First-principles data

[r2SCAN+rVV10] TlLaTiO4 (thallium lanthanum titanium oxide) (No. 129): computed offset of the lowest direct gap above the band gap Eg in a free-standing single layer = 0.11 eV, isolated-layer ionization energy IE (work function if metallic) = 4.87 eV, vacuum level difference across the freestanding monolayer = 0.00 eV, computed bulk-to-monolayer band-gap widening = 0.23 eV, net magnetic moment per unit area of a freestanding monolayer = 0 μB per nm²
[rev-vdW-DF2] BiSbTeSe2 (R3m): computed offset of the lowest direct gap above the band gap Eg in a free-standing single layer = 0.36 eV, isolated-layer ionization energy IE (work function if metallic) = 5.63 eV, vacuum level difference across the freestanding monolayer = 0.58 eV, computed bulk-to-monolayer band-gap widening = 0.47 eV, net magnetic moment per unit area of a freestanding monolayer = 0 μB per nm²